Within MACE-MPA-0 (machine-learned potential), TaAg5Zn4 [P4/mmm] is found to have a shear modulus (Hill average) of 27.81 GPa, a Young's modulus (Hill average) of 75.57 GPa, an elastic constant C11 of 144.1 GPa, an elastic constant C12 of 55.35 GPa, an elastic constant C13 of 79.34 GPa and an elastic constant C33 of 95.12 GPa. Within MACE-MPA-0 (machine-learned potential), LiNi2 [Pnma, #62] (same cell size and shape as MgNi2) is found to have a shear modulus (Hill average) of 30.61 GPa, a Young's modulus (Hill average) of 75.50 GPa, a Poisson's ratio (Hill average) of 0.233, a longitudinal speed of sound in a polycrystal of 4.053 km/s, a transverse speed of sound in a polycrystal of 2.391 km/s and an elastic Debye temperature of 336.7 K. Within SevenNet-l3i5 (machine-learned potential), Cu4Rh [I4/m, #87] is found to have a shear modulus (Hill average) of 42.34 GPa, a Young's modulus (Hill average) of 117.2 GPa, an elastic constant C11 of 215.1 GPa, an elastic constant C12 of 139.8 GPa, an elastic constant C13 of 154.7 GPa and an elastic constant C33 of 194.1 GPa. Within PET-OMAD-S (machine-learned potential), SrCu [Pm-3m, #221] is found to have a shear modulus (Hill average) of 17.26 GPa, a Young's modulus (Hill average) of 43.97 GPa, an energy relative to the P63/mmc structure of 158.1 meV/atom, a Poisson's ratio (Hill average) of 0.274, a longitudinal speed of sound in a polycrystal of 3.341 km/s and a transverse speed of sound in a polycrystal of 1.865 km/s. Within MACE-MPA-0 (machine-learned potential), Ca3La6BC2Pb3 [C2/m] is found to have a shear modulus (Hill average) of 32.25 GPa, a Young's modulus (Hill average) of 81.27 GPa, a Poisson's ratio (Hill average) of 0.260, a longitudinal speed of sound in a polycrystal of 3.955 km/s, a transverse speed of sound in a polycrystal of 2.253 km/s and an elastic Debye temperature of 245.3 K. KHF2 [C2/m, #12] (same cell size and shape as TlHF2) was studied in DFT-r2SCAN, where its shear modulus (Hill average) equals 6.62 GPa, its Young's modulus (Hill average) equals 16.73 GPa, its Poisson's ratio (Hill average) equals 0.264, its longitudinal speed of sound in a polycrystal equals 3.502 km/s and its transverse speed of sound in a polycrystal equals 1.982 km/s. half-Heusler NbIrGe [F-43m, #216] was studied in DFT (LDA), where its shear modulus (Hill average) equals 82.70 GPa, its Young's modulus (Hill average) equals 220.2 GPa, its elastic constant C11 equals 299.3 GPa, its elastic constant C12 equals 176.2 GPa and its elastic constant C44 equals 100.8 GPa. Within PET-OMat-S (machine-learned potential), AgCu2PTe4 [Aem2, #39] is found to have a shear modulus (Hill average) of 13.89 GPa, a Young's modulus (Hill average) of 37.91 GPa, a highest zone-centre vibration of the computed cell of 272.4 cm⁻¹, an energy relative to the I-42m order of 52.26 meV/atom, a Poisson's ratio (Hill average) of 0.364 and a longitudinal speed of sound in a polycrystal of 3.338 km/s. Within MACE-MPA-0 (machine-learned potential), Mn2Ag3 [I4/mmm, #139] (remark: not the ground state) is found to have a shear modulus (Hill average) of 22.07 GPa, a Young's modulus (Hill average) of 61.24 GPa, an elastic constant C11 of 95.72 GPa, an elastic constant C12 of 94.78 GPa, an elastic constant C13 of 82.01 GPa and an elastic constant C33 of 108.9 GPa. Within MACE-MPA-0 (machine-learned potential), IrGa2 [C2/m, #12] is found to have a shear modulus (Hill average) of 53.61 GPa, a Young's modulus (Hill average) of 140.4 GPa, a Poisson's ratio (Hill average) of 0.310, a longitudinal speed of sound in a polycrystal of 4.084 km/s, a transverse speed of sound in a polycrystal of 2.144 km/s and an elastic Debye temperature of 284.9 K. Within PET-OMat-S (machine-learned potential), B2Al5As4P3 [R3m] is found to have a shear modulus (Hill average) of 45.45 GPa, a Young's modulus (Hill average) of 114.9 GPa, an elastic constant C11 of 137.5 GPa, an elastic constant C12 of 48.29 GPa, an elastic constant C13 of 44.92 GPa and an elastic constant C33 of 186.4 GPa. Within SevenNet-l3i5 (machine-learned potential), Li2Al2GeO6 [C2/m, #12] is found to have a shear modulus (Hill average) of 67.13 GPa, a Young's modulus (Hill average) of 168.2 GPa, a Poisson's ratio (Hill average) of 0.253, a longitudinal speed of sound in a polycrystal of 7.310 km/s, a transverse speed of sound in a polycrystal of 4.204 km/s and an elastic Debye temperature of 658.6 K. Y2TiAg6 [P6/mmm, #191] was studied in MACE-MPA-0 (machine-learned potential), where its shear modulus (Hill average) equals 28.31 GPa, its Young's modulus (Hill average) equals 75.25 GPa, its elastic constant C11 equals 134.5 GPa, its elastic constant C12 equals 76.74 GPa, its elastic constant C13 equals 42.52 GPa and its elastic constant C33 equals 93.12 GPa. ordered Zn0.4Mg0.6S0.8Se0.2 [R3m, #160] was studied in SevenNet-0 (machine-learned potential), where its shear modulus (Hill average) equals 23.43 GPa, its Young's modulus (Hill average) equals 61.75 GPa, its elastic constant C11 equals 93.54 GPa, its elastic constant C12 equals 40.25 GPa, its elastic constant C13 equals 34.49 GPa and its elastic constant C33 equals 102.7 GPa. Within MACE-MPA-0 (machine-learned potential), NbGeSi2O8 [Pm] is found to have a shear modulus (Hill average) of 139.4 GPa, a Young's modulus (Hill average) of 348.2 GPa, a Poisson's ratio (Hill average) of 0.249, a longitudinal speed of sound in a polycrystal of 9.079 km/s, a transverse speed of sound in a polycrystal of 5.247 km/s and an elastic Debye temperature of 817.1 K. WCu4 [I4/m] was studied in PET-OMat-S (machine-learned potential), where its shear modulus (Hill average) equals 33.26 GPa, its Young's modulus (Hill average) equals 93.65 GPa, its elastic constant C11 equals 211.1 GPa, its elastic constant C12 equals 150.0 GPa, its elastic constant C13 equals 144.4 GPa and its elastic constant C33 equals 227.2 GPa.